DFT results

compound, symmetry, case, functional, remark, result
orthorhombic LuLaO₃, Pnma, Hᵢ, DD-RSH-CAM, further charges may be stable, transition level above valence band (+1/-1) 4.57 eV; transition level below conduction band (+1/-1) 3.02 eV
monoclinic Ag₂SO₃, P2₁/c, "Na_Ag, atomic position 4e: 0.07, 0.02, 0.2", r²SCAN with HSE06 band edges, -, transition level above valence band (0/-2) 2.94 eV; transition level below conduction band (0/-2) 0.57 eV
double perovskite TaInSr₂O₆, -, Sn_In, HSE06 hybrid DFT, -, transition level above valence band (+1/-1) 4.63 eV; transition level below conduction band (+1/-1) 1.21 eV
15R-SiC, -, "Si_C, Wyckoff site 3a, x = 0, y = 0, z = 0.05", r²SCAN with HSE06 band edges, -, transition level above valence band (+1/0) 0.59 eV; transition level below conduction band (+1/0) 2.27 eV
sulvanite Cu3VS4, P-43m, F on S's site, r²SCAN with HSE06 band edges, -, transition level above valence band (+1/0) 0.83 eV; transition level below conduction band (+1/0) 1.20 eV; transition level above valence band (0/-1) 1.75 eV; transition level below conduction band (0/-1) 0.29 eV
orthorhombic TaScO₄, Pnc2, "Cl_O, 4c position, (x, y, z) = (0.19, 0.21, 0.29)", r²SCAN with HSE06 band edges, further charges may be stable, transition level above valence band (+1/0) 4.60 eV; transition level below conduction band (+1/0) 0.64 eV
orthorhombic GaTeCl, Pnnm, V_Cl, DD-RSH-CAM, -, transition level above valence band (+1/0) 1.94 eV; transition level below conduction band (+1/0) 1.66 eV; transition level above valence band (0/-1) 2.09 eV; transition level below conduction band (0/-1) 1.51 eV
zinc-blende InP, -, O_P–N_P, r2SCAN meta-GGA, -, transition level above valence band (+1/0) 0.84 eV; transition level above valence band (0/-1) 0.97 eV